## GeHfO₃ in Pm-3m, pressure: 3 GPa
DFT-LDA results
remark: doubtful
hole effective mass (harmonic mean over directions): 1.564 m0

## Fe₇Mn in P2/m, +3% equibiaxial strain in (001), other strain components zero
GGA-PBE results
theoretical electronic band gap: 0.0 eV

## CdCl₂ in Ibam
GGA-PBEsol results
electron effective mass m*: 0.41 m0

## Ga₂InN₃ in P3m1, (0001)-plane biaxial strain: +1%
GGA-PBEsol results
volume: 13 Å³/atom